Task: estimate the rev-vdW-DF2 result for the transition state for diffusion of S into the Ru(0001) surface (1.7 S atoms/nm², between its most stable site on the surface and that 2.15 to 4.3 Å deep) (remark: the saddle leads to a state with a displaced host atom).
Answer: largest displacement of a host atom 0.64 Å and strain energy of the host lattice 3.91 eV